Calculated properties

Q: What does r2SCAN give for stannite-type copper zinc tin sulfide?
A: The VRH shear modulus G is 31.88 GPa, the Hill-averaged Young's modulus is 84.09 GPa, the C11 is 102.8 GPa, the C12 is 66.33 GPa, the C13 is 63.86 GPa and the C33 is 103.4 GPa.

Task: estimate the rVV10 result for a neutral Ta-on-Ru antisite in MgTaRuIr in F-43m (32-atom cell) (remark: doubtful: the moment doesn't fit the electron count, so bands are partly filled on this k-mesh).
Answer: calculated HOMO-LUMO energy gap ΔEHL 0.000 eV

Task: estimate the HISS result for the (11-20) surface of FeBaTeO6 in #149 (5.1 Å thin film).
Answer: maximum spin magnetic moment on a single atom 3.099 μ_B

Q: What does SCAN+rVV10 give for a neutral Ta-on-Si antisite (site 1 of 2) in ScSi2TaO8 in #82 (24-atom cell, chemical potentials of the pure elements) (remark: doubtful: it includes the strain energy of another functional's geometry)?
A: The defect formation enthalpy ΔHf is 1.9 eV.